PbSnSSe in P4/mmm by LDA → lowest zone-centre optic mode frequency (negative when imaginary) -94.21 1/cm
HfGeO4 (hafnium germanate) in Cmmm, orthorhombic, +1.5% biaxial strain in the (001) plane by LDA → lowest zone-centre optic mode frequency (negative when imaginary) 145.3 1/cm